initially unpassivated AlN(10-10) with chlorine adsorbed to an areal density of 13.0 atoms/nm², 0.93 nm² surface cell by r²SCAN+rVV10 (remark: a rebuilt layer, which a real surface needn't reach; from a provisional projection) => ⟨ICOHP⟩ of intact N–Al backbonds, after modification, surface N with 1 added Cl -5.24 eV